First-principles data

bixbyite In2O3 (Ia-3), Co on In's site, in its lowest form at each charge | DD-r²SCAN (remark: the supercell may bias an open shell's anisotropy; not checked against measurements) | minimum principal component of the elastic dipole tensor for q = 0 (positive = expansive): -10.0 eV | intermediate principal elastic dipole component, charge 0 (sign convention: positive = expansive): -8.6 eV | maximum eigenvalue of the elastic dipole tensor Pij for q = 0 (positive = expansive): -7.8 eV
ordered Hf₀.₅Zr₀.₅O₂ (Pc, no. 7), Au incorporated on the Hf sublattice (Au_Hf), polar orthorhombic phase, Hf and Zr in alternate (001) planes, charge -3, atom: Zr with 7 O at 2.04 to 2.31 Å and 1 Au at 2.84 Å, 2.8 Å from the defect | PBEsol ΔSCF on r²SCAN geometries (remark: such values missed their lab check, which had only other elements) | Zr 3d core-level shift relative to the perfect crystal: -0.59 eV
methylated amorphous SiO2 (a model of SiOCH), with 2.8 Si-CH3 and 1.4 OH per nm², reaction O-H* + SiHCl3 → O-SiHCl2* + HCl, 1.45 nm² cell, gas at 10 Pa | transition-state theory on rev-vdW-DF2//r²SCAN+rVV10 (remark: not checked against measurements; one patch of a glass that a learned potential made; the slab may have a lower form) | Arrhenius activation energy for product desorption into the gas phase at 250 °C: 0.12 eV | base-10 logarithm of the product desorption rate constant in s⁻¹ at 250 °C: 12.8
amorphous InGaZnO₄ with a low mass density of 5.53 g cm⁻³, O atom (bonded to 2 In and 2 Zn at 1.96 to 2.17 Å), defect-free, quenched sample 1 | HSE06 on r²SCAN geometries (remark: such values missed their lab check; a learned potential made the glass) | nuclear quadrupole coupling constant C_Q of ¹⁷O: 3.46 MHz
TaNF on N-terminated ε-TaN(101̄1) | optB88-vdW//rev-vdW-DF2 (remark: the same calculation in rev-vdW-DF2 missed its lab check) | formation energy (reference phases: Ta(s), HF(g), NH₃(g), H₂(g)): -3.30 eV
reaction Ru(CH3)Cp(CO)* → RuCp(CO)* + CH3* on Ru(0001) | harmonic transition-state theory on RPBE//rev-vdW-DF2 | log10 of the forward rate coefficient in s⁻¹ at 200 °C: 13.0 | log10 of the forward rate coefficient in s⁻¹ at 300 °C: 13.1 | log10 of the forward rate coefficient in s⁻¹ at 400 °C: 13.1 | log10 of the reverse rate constant in s⁻¹ at 300 °C, per site at unit coverages: 4.9
gas-phase reaction MoHCp(CO)3 → MoH(CO)3 + Cp | a collision-limit estimate on ωB97M(2)//PBE0-D3(BJ) with Lindemann falloff (remark: not checked against measurements; far from the other functionals) | log10 of an upper bound on the rate constant in s⁻¹ at 300 °C, in 100 Pa of N₂: -27.8
the aqueous oxidation of the Ge-Si bond of Ge(SiH3)(OH)2-SiH3 (a cluster model of SiGe) by Br2, 3 further explicit waters, etchant at 1 mol/L, one-step oxidation | ωB97M-V/SMD//B3LYP-D4 (remark: this method missed its lab check; the change with temperature is unreliable; ωB97M-V's barriers for Ge and SiGe are far above those from measured etch rates) | ΔG‡ at 80 °C (maximum rise in G from the reactants or any prior minimum): 100.1 kJ/mol | lg(k/s⁻¹) per bond from Eyring theory at 80 °C and c(etchant) = 1 mol/L: -1.9
H adsorbed on clean Pt(111), coverage 1.2 nm⁻², removal of one surface atom as PtH(g), 0.80 nm² cell | RPBE//r²SCAN+rVV10 (remark: not checked against measurements; an upper bound; r2SCAN+rVV10's magnetism here may be an artefact) | E_rem, lowest value among the sites found, any ligands sourced from the surface: 5.00 eV
2H-WSe2 (P63/mmc), La on W's site | DD-RSH-CAM (remark: the carriers may be the host's own; not converged with the cell's size; less sure for a partly filled d or f shell; this method missed its lab check) | acceptor level (0/-1) above Ev: 0.44 eV | acceptor level (0/-1) below Ec: 1.07 eV | double acceptor level (-1/-2) above Ev: 0.85 eV | double acceptor level (-1/-2) below Ec: 0.66 eV
layered hexagonal AlN alloyed with Sc (16.7% of the cation sublattice), flat layers imposed, clamped to the wurtzite phase's (0001) plane at 0% biaxial strain, one quasi-random Al40Sc8N48 cell | HSE06 on r²SCAN+rVV10 geometries (remark: not checked against measurements) | ΔEv (Ev minus that of the wurtzite film, anion-referenced): 1.55 eV | CBM relative to the wurtzite film's CBM (anion-aligned): -0.41 eV
Hf₀.₅Zr₀.₅O₂:(Sc,Ta) in the polar Pca2₁ phase, on 12.5% and 12.5% of cation sites respectively, stress-free, one quasi-random Hf12Zr12Sc4Ta4O64 cell | DFT-LDA | average clamped static dielectric constant: 23.4 | εa at fixed strain (static, long axis): 20.9 | static relative permittivity εr along the b axis at constant strain: 25.8 | static dielectric constant parallel to the polarization axis c at constant strain: 23.5
the gas-phase reaction WF6(NH2Me) → WF6 + MeNH2 | ωB97M-V//PBE0-D3(BJ) (remark: this method missed its lab check) | bond dissociation enthalpy (BDE) at 298 K: 64.0 kJ/mol | G(products) − G(reactants) at 298 K and 1 bar: 17 kJ/mol | G(products) − G(reactants) at 500 K and 1 bar: -16 kJ/mol | G(products) − G(reactants) at 700 K and 1 bar: -48 kJ/mol
Cl substituting for Si at the coincidence interface of tetragonal MoSi2(110) with Si-terminated 3C-SiC(111), substituting for Si 1.0 Å from the interface plane, one solute atom per 0.71 nm², matched at 4:9 surface cells, rotated by 0.1°, SiC strained by -2% and -2.3% | r2SCAN meta-GGA (remark: not checked against measurements; an idealized interface, with no sites tried inside the SiC) | E_seg relative to a substitutional site in bulk MoSi₂ (negative if bound): -2.72 eV
Cl₂ at the CH₃-terminated Si(111) surface, one CH₃ per topmost Si, coverage 0.87 per nm², intact | rev-vdW-DF2//r²SCAN+rVV10 (remark: not checked against measurements; the gap nearly closes, so it's sensitive to the cell and method) | binding energy to the surface (negative if bound): -0.19 eV
gaseous CrOBr, name: bromooxochromium | ωB97X-D3(BJ) | zero-point energy: 0.091 eV
Cl⁺ fragment ion production via e⁻ + AlCl₃(C₂H₄) → AlCl₂(C₂H₄) + Cl⁺ + 2e⁻ in the gas phase | ωB97M-V//ωB97X-D3(BJ) (remark: not checked against measurements) | thermochemical onset at 0 K: 17.45 eV
dissociation of adsorbed CH₃C(CH₃)NCCHN into adsorbed CH₃C(CH₂)NCCHN and H on the Co/Si-terminated CoSi(100) surface | r²SCAN+rVV10//rev-vdW-DF2 (remark: the same calculation in rev-vdW-DF2 missed its lab check; the slab's lower magnetic state isn't used) | transition-state energy relative to the adsorbed reactant: 0.58 eV
clean (111) surface of copper, tetrakis(tert-butoxo)hafnium adsorbed on a full inhibitor layer of ethanol (bound by EtOH → C2H5O* + ½ H2; 4.7 per nm²), 1.48 nm² cell, gas at 10 Pa | transition-state theory on optB88-vdW//r²SCAN+rVV10 (remark: not checked against measurements; the inhibitors move aside, over an unknown barrier; with estimated vibrations) | log10 θ_mol,eq (fractional, non-reactive) at 250 °C: -5.9
one Rh atom on a free-standing octahedral (1T) TiS₂ monolayer missing one S atom from its upper face, where it lands from below | r²SCAN+rVV10 | Bader charge of Rh: -0.18 e | shortest Rh–S interatomic distance: 2.21 Å | shortest Rh–Ti interatomic distance: 2.64 Å
F-covered amorphous HfO₂ (6.7 F atoms/nm²), reaction HfI2* + 2 F* → Hf vacancy + HfF2I2(g) at a top Hf atom (originally bonded to 5 F and 1 O), 1.19 nm² cell | r²SCAN+rVV10 (remark: not checked against measurements; a state may be metastable; one patch of a glass that a learned potential made; the surface is metastable, as it has a lower form) | E_des(etch product): 4.22 eV
reaction RhCp(CO)2* → Rh(cyclo[CCHCHCHCH])(CO)2* + H* on Rh(111) precovered with 3.8 NH per nm², 1.57 nm² cell | harmonic transition-state theory on r²SCAN+rVV10//rev-vdW-DF2 (remark: the same calculation in rev-vdW-DF2 missed its lab check on clean surfaces' barriers; the slab's lower magnetic state isn't used; may be too fast, as any rise to the separated fragments isn't counted) | log10 of the forward rate coefficient in s⁻¹ at 200 °C: 7.3 | log10 of the forward rate coefficient in s⁻¹ at 300 °C: 8.3 | log10 of the forward rate coefficient in s⁻¹ at 400 °C: 9.0 | log10 γ (reaction probability per gas-phase collision with the surface, no blocking by the layer, 300 °C): 0.0
gaseous IrClBr3, name: tribromochloroiridium | binary-encounter-Bethe (BEB) theory on Hartree-Fock orbitals with an ωB97M-V threshold (remark: not checked against measurements; its ionization threshold is unsure; Hartree-Fock's electronic state may differ from DFT's; a ground state's spin is unsure) | total electron-impact ionization cross section at 10 eV: 0.0998 Å² | total electron-impact ionization cross section at 12 eV: 0.580 Å² | total electron-impact ionization cross section at 15 eV: 2.91 Å² | total electron-impact ionization cross section at 20 eV: 7.56 Å² | total electron-impact ionization cross section at 30 eV: 13.5 Å² | total electron-impact ionization cross section at 50 eV: 18.0 Å²
layered hexagonal (held flat) AlN with Mg on 16.7% of the cation sites and Hf on 16.7% of the cation sites, stress-free, one quasi-random Al32Mg8Hf8N48 cell | r2SCAN meta-GGA (remark: the same calculation in HSE06 missed its lab check) | computed band-gap energy (counting any defect levels): 1.58 eV